Simulation summary

crystal & symmetry & functional & remark & energy of formation [eV/atom] \\
\hline
Sr2BaGa & P4mm & PBEsol & - & -0.20 \\
Sc2S & P-3m1 & r²SCAN & - & -1.42 \\
In3Al2As5 & I-4m2 & PBEsol+D3 & doubtful: it includes the strain energy of another functional's geometry & -0.28 \\
cubic GaNiPdTi & F-43m & OFR2 & - & -0.57 \\